Simulation summary

rhombohedral potassium sodium bismuth bromide (KNa2BiBr6) in R3 was studied in r²SCAN (remark: without LO-TO splitting), where its highest Γ-point phonon frequency equals 166 1/cm.

Within GGA-PBEsol, tetragonal cesium rubidium sulfide (CsRb3S2) in P-4m2 is found to have an elastic stiffness coefficient c13 of 10.46 GPa, an elastic stiffness coefficient c33 of 30.13 GPa, an elastic stiffness coefficient c44 of 5.87 GPa, a ν_VRH of 0.313, an isotropic aggregate V_P of 2.883 km s⁻¹ and an aggregate shear-wave velocity V_S of 1.504 km s⁻¹.